First-principles data

H2O adsorbed on the O-precovered (10.7 nm⁻²), Al/Ni-terminated NiAl(110) surface, 0.94 nm² cell by rev-vdW-DF2 (remark: the surface itself rearranges) -> shortest bond from adsorbate O to surface Al 1.96 Å, O-H bond length within the adsorbate 0.98 Å
o-Hf0.25Zr0.75O2 (Pbcn), stress-free, one quasi-random Zr24Hf8O64 cell by HSE06 on r2SCAN+rVV10 geometries (remark: not checked against measurements) -> highest filled level relative to the polar Pca21 phase's (aligned at the anions) -0.40 eV, lowest empty level relative to the polar Pca21 phase's (aligned at the anions) 0.23 eV
Nb5Ge3 [I4/mcm], r2SCAN structure by r2SCAN + spin-orbit coupling + Boltzmann transport with a constant mean free path (remark: not checked against measurements) -> transverse orbital magnetoresistance Δρ/ρ (averaged over three axes, with field times mean free path at 100 T nm) 3.6 %, transverse orbital magnetoresistance Δρ/ρ (averaged over three axes, with field times mean free path at 1000 T nm) 66 %, longitudinal orbital magnetoresistance Δρ/ρ (averaged over three axes, with field times mean free path at 100 T nm) 1.2 %, longitudinal orbital magnetoresistance Δρ/ρ (averaged over three axes, with field times mean free path at 1000 T nm) 22 %
β-Si3N4 [P63/m], Fe migration by the interstitial mechanism, path: the lowest for long-range travel along one line, charge 0 by HSE06 (remark: not checked against measurements) -> migration barrier 0.41 eV, migration volume (positive if pressure raises the barrier) 1.5 Å³
SiBrI3(ads) → SiI3(ads) + Br(ads) on Si-terminated TaSi2(10-12) by harmonic transition-state theory on RPBE//rev-vdW-DF2 (remark: further bonds break past the saddle) -> log10 of the backward rate constant in s⁻¹ (300 °C, per site at unit coverages) 1.5, log10 of the reaction probability per collision from the gas (300 °C) -9.6
interstitial hydrogen at the (114)/[1-10] symmetric tilt boundary in MoSi2 (C11b structure), one solute atom per 0.81 nm² by r²SCAN (remark: not checked against measurements; the host has moments that may be an artifact; the fracture surfaces are metastable) -> Rice-Wang change in the work of separation per solute atom (negative if embrittling) (solute at its most stable site on either fracture surface) -0.70 eV, change in the work of separation per area (solute at its most stable site on either fracture surface) -0.14 J/m², free-surface segregation energy from an interstitial site in bulk MoSi2 (negative if bound) (solute at its most stable site on either fracture surface) -1.59 eV
baddeleyite-type hafnium oxide, defect pair of N in an interstitial position and substitutional Sn on the Hf site, charge -3, on the O site with 3 Hf at 2.04 to 2.14 Å, atom: O with 2 Hf at 2.03 Å, 1 Sn at 2.04 Å, 1 O at 2.41 Å and 1 N at 2.45 Å, 2.0 Å from the defect by HSE06 ΔSCF on r2SCAN geometries (remark: such values missed their lab check) -> core-level O 1s binding-energy shift (relative to the same site in the perfect crystal) -0.79 eV, core-level O 1s binding-energy shift (relative to the mean over O's sites in the perfect crystal) -1.05 eV
fluorinated anatase TiO2(101), with 5.2 terminal F and 5.2 bridging F per nm², etch step *TiF2 + *O + HF(g) + HF(g) → *TiF2-F + *O-H + HF(g) (HF splitting its H-F bond over TiF2 and O, with a second HF as the proton's relay), 1.16 nm² cell by r2SCAN+rVV10 -> Ti-F distance at the transition state (a bond that the reaction forms) 2.01 Å, F-H distance at the transition state (a bond that the reaction forms) 1.17 Å, O-H distance at the transition state (a bond that the reaction forms) 1.26 Å, F-H distance at the transition state (a bond that the reaction breaks, shorter of two) 1.12 Å, F-H distance at the transition state (a bond that the reaction breaks, longer of two) 1.13 Å, lower bound on the transition state's imaginary frequency 756 cm-1
Bi9I2 [P21/m], r2SCAN structure, axes b < a < c by HSE06 + Boltzmann transport with a constant mean free path (remark: not checked against measurements; without dispersion, so weakly bound layers or chains may lie too far apart) -> transverse orbital magnetoresistance Δρ/ρ (averaged over three axes, with field times mean free path at 100 T nm) 3.8 %, transverse orbital magnetoresistance Δρ/ρ (averaged over three axes, with field times mean free path at 1000 T nm) 99 %, longitudinal orbital magnetoresistance Δρ/ρ (averaged over three axes, with field times mean free path at 100 T nm) 2.3 %, longitudinal orbital magnetoresistance Δρ/ρ (averaged over three axes, with field times mean free path at 1000 T nm) 42 %
reaction Mo(N(CH3)2)* + H* → Mo* + HN(CH3)2* on Mo/N-terminated β-Mo2N(001) by r2SCAN+rVV10//rev-vdW-DF2 (remark: the same calculation in rev-vdW-DF2 missed its lab check; the saddle is only one stage's, and another may be higher; DFT didn't follow the whole path) -> activation barrier from the separately adsorbed reactants 1.34 eV
indium gallium oxide (amorphous, 1 In per 2 Ga), O atom (bonded to 2 In and 2 Ga; 3.51 Å from the defect) at interstitial H (charge -1; as a hydroxyl; nearest metals Ga at 2.5 Å, In at 2.6 Å, Ga at 2.6 Å, In at 2.8 Å and Ga at 2.9 Å) by LAK on r2SCAN geometries (remark: such values missed their lab check; a learned potential made the glass; metals trap two of the electrons, and in HSE06 such forms are almost never as stable as charge +1; includes a lasting rearrangement of the glass) -> quadrupole coupling C_Q of ¹⁷O -3.54 MHz
Co at the Σ9 (221)[1-10] symmetric tilt grain boundary in fcc Cu, substituting for Cu, 2.61 solute atoms per nm² by PBEsol (remark: the solute's site lies off the boundary plane) -> magnetic moment of the Co solute 1.08 μB
gaseous GeCl3(OH)⁻, doublet, anion of: trichloro(hydroxy)germane by ωB97X-D3(BJ) -> Hirshfeld charge on the Ge atom 0.26 e, least positive Hirshfeld charge on one Cl atom -0.39 e, most positive Hirshfeld charge on one Cl atom -0.29 e, Hirshfeld charge on the hydroxo ligand -0.25 e, Hirshfeld spin population on the Ge atom 0.46, lowest Hirshfeld spin population on one Cl atom 0.09
1,2,4-triazole adsorbed on TiN(111), with a full layer of NH in the places of the next N, coverage 1.08 per nm², intact by r2SCAN+rVV10 (remark: not checked against measurements; an idealized termination) -> adsorption energy (negative if bound) -0.55 eV
a fault with a vector of about [0.44 -0.38 0.5], which began as the Al-rich antiphase boundary on (2 1 0) with displacement vector 1/2[1 -1 1] in CsCl-type OsAl by RPBE (remark: not checked against measurements; it slid to another displacement vector as it relaxed) -> antiphase boundary energy (at the chemical potential of elemental Al) -0.327 J/m²
gaseous SiCl3I, name: trichloroiodosilane by r2SCAN-D4//ωB97X-D3(BJ) -> adiabatic ionization energy 9.65 eV